Sc2Au2Ga (P4/mbm), 197Au Mössbauer spectrum / r2SCAN / quadrupole splitting (Au): 2.02 mm/s / field gradient Vzz (Au): 16.6 ×10²¹ V/m² / field gradient's asymmetry (Au): 0.99
La2NiRh4Sb3 (P-4m2) / r2SCAN + spin-orbit coupling / orbital moments (spins along c, La): -0.005 μB / orbital moments (spins along a, La): -0.005 μB
C13H14FNO2S2Si (P-1) / r2SCAN+rVV10 / mean Bader charge (H): 0.04 e / mean Bader charge (C): -0.15 e
IrZnB (P21/m), 193Ir Mössbauer spectroscopy / r2SCAN / quadrupole splitting (Ir): -3.88 mm/s / field gradient Vzz (Ir): -22.9 ×10²¹ V/m² / field gradient's asymmetry (Ir): 0.79
MoMnCo6 (Pmm2) / r2SCAN + spin-orbit coupling / magnetic anisotropy constant: 0.082 MJ/m³ / magnetic anisotropy energy: 0.0068 meV per magnetic atom
Ba5Ag2AuO (Cmc21) / r2SCAN / field gradient Vzz (Au): -11.1 ×10²¹ V/m² / field gradient's asymmetry (Au): 0.30 / quadrupole coupling size (Au): 147 MHz / highest NQR line (Au): 74.6 MHz
ReIr3 (P63/mmc) / r2SCAN / field gradient Vzz (Re): -2.28 ×10²¹ V/m² / quadrupole coupling size (Re): 107 MHz / highest NQR line (Re): 32.1 MHz / field gradient Vzz (Ir): 2.14 ×10²¹ V/m² / field gradient's asymmetry (Ir): 0.35
BaYCuTe3 (Cmcm) / GW (G0W0 from r2SCAN) / calculated band gap: 1.54 eV
Mn3GeN (I4/mcm) / r2SCAN + spin-orbit coupling / orbital moments (spins along c, Ge): 0.003 μB / orbital moments (spins along a, Ge): 0.000 μB
Sc6WO12 (R-3), Sc self-interstitial (Sc_i) / r2SCAN with HSE06 band edges (remark: further charges may be stable) / transition level below conduction band (+3/+2): 0.91 eV / transition level below conduction band (+2/+1): 0.75 eV
IrI2Cl (C2/m), 193Ir Mössbauer spectroscopy / r2SCAN+rVV10 / quadrupole splitting (Ir): 0.68 mm/s / field gradient Vzz (Ir): 4.22 ×10²¹ V/m² / field gradient's asymmetry (Ir): 0.49
La2AuAl3 (Fmmm), 197Au Mössbauer spectroscopy / r2SCAN / quadrupole splitting (Au): 4.86 mm/s / field gradient Vzz (Au): 45.8 ×10²¹ V/m² / field gradient's asymmetry (Au): 0.01
Na3VOS3 (Cmc21), temp. 300 K / r2SCAN / four phonon percent of heat carrying phonons scattering: 14 / tunnelling percent of conductivity: 17
CoCr(BO3)2 (R-3) / r2SCAN + spin-orbit coupling / orbital moments (spins along [1 0.12 −0.03], Cr): -0.023 μB / orbital moments (spins along [0.39 1 −0.04], Cr): -0.023 μB
KMnIrO6 (P312) / r2SCAN / mean spins by Hirshfeld partitioning (Mn): 2.47 μB
SrCa3Si2 (Pmc21), holes / r2SCAN + spin-orbit coupling (remark: The undoped crystal's own electrons and holes change the coefficient by 10 μV/K or more up to 10¹⁸ per cm³ at 600 K and up to 10¹⁹ at 900 K, and the second set's often at heavier doping and lower temperature too. Those values, of which some even have their sign reversed, hang on the gap, and on giving electrons and holes the same relaxation time. r2SCAN usually makes a gap too narrow. HSE06 gives these bands a gap of 0.81 eV) / highest power factor over relaxation time (with a coefficient of at least 100 microvolt per K, 300 K): 7.5 ×10¹⁰ W/(m K² s)